DFT results

formula	symmetry	system	method	remark	lowest optical phonon at the zone centre (negative if imaginary) [cm⁻¹]
Co₂NiSi₆	I4/mmm	-1% uniaxial strain along [100]	PBE	-	146.0
Mg₇La	P4/mmm	+2% biaxial strain in the (001) plane	PBEsol	-	51.94
titania-II	-	+1% uniaxial strain along [001]	PBEsol	-	141.9
Ga6PAs2Sb3	Pm	-	PET-MAD-S 1.6 (machine-learned potential)	-	49.06
Ga₇P₅As₂	R3m	-	PBE	-	39.75
zinc-blende aluminum arsenide	F4̄3m	-1% biaxial strain in the (001) plane	PBE	-	349.5
FeCoSn₂	P6/mmm	-	MACE-MPA-0 (machine-learned potential)	-	63.78
K₃TaNb₂O₉	P4mm	-	SevenNet-0 (machine-learned potential)	-	-109.5
SnZnSeTe	P3m1	-	SevenNet-l3i5 (machine-learned potential)	-	20.15
gallium	Cmce	+3.6% biaxial strain in the (100) plane, other dimensions held	PBE	-	69.14
NbNiSi	F4̄3m	-	revPBE	-	255.6
Ca₂Al₃As₃	P4mm	-	SevenNet-0 (machine-learned potential)	-	35.71
ordered Sc₀.₅Al₀.₅N	P4/mmm	-	RPBE	-	115.2
Hf₃SiSe₈	C2/m	-	PET-MAD-S 1.6 (machine-learned potential)	-	-103.6
ordered Ba₀.₅Sr₀.₅ZrO₃	Amm2	-	SevenNet-l3i5 (machine-learned potential)	-	-35.79
In₆P₅As	C222	-0.8% biaxial strain in the (001) plane	r2SCAN	-	59.98
MgHfSi	P6₃/mmc	-	MACE-MPA-0 (machine-learned potential)	-	94.42
ordered Si₀.₅Ge₀.₅	P3̄m1	+3% biaxial strain in the (0001) plane	GFN1-xTB (tight binding)	-	41.78
Li₂SbPO₆	R3̄	-	PET-MAD-S 1.6 (machine-learned potential)	-	169.5
ordered In₀.₅AlGa₀.₅Se₃	Cm	-	SevenNet-0 (machine-learned potential)	doubtful: it relaxed to a cell whose proportions differ from the given one's by over 8%	32.90
Zn2SeTe	P3m1	-	PBE	-	44.25
NaLiS	P6₃/mmc	-	PBEsol	doubtful	69.67
Mg₂BiBr	R3̄m	-	MACE-MPA-0 (machine-learned potential)	-	-50.41
InGaAl2N4	P-4m2	-	PBE	-	116.5
CdZn₂Te₃	I4̄m2	+4.5% shear strain between [001] and [110]	PBE	-	39.89
CdZnSe2	P63mc	+3% biaxial strain in the (0001) plane	r2SCAN	-	30.31
ordered Ge₀.₂₅Si₀.₇₅	P4̄m2	-4.5% biaxial strain in the (001) plane	PBEsol	-	104.4
silicon	C2/m	+1.2% uniaxial strain along [100]	PET-MAD-S 1.6 (machine-learned potential)	-	123.4
InGaSSe	P-6m2	-	PET-OMAD-S+D3(BJ) (machine-learned potential)	-	24.82
zinc-blende aluminium phosphide	F4̄3m	+2.4% biaxial strain in the (110) plane	GFN1-xTB (tight binding)	-	335.5
SnGeTe2	R-3m	+1.2% biaxial strain in the (0001) plane	PBEsol	-	-50.51
ordered YTa₀.₅Nb₀.₅O₄	Pnc2	-	MACE-MPA-0 (machine-learned potential)	-	13.07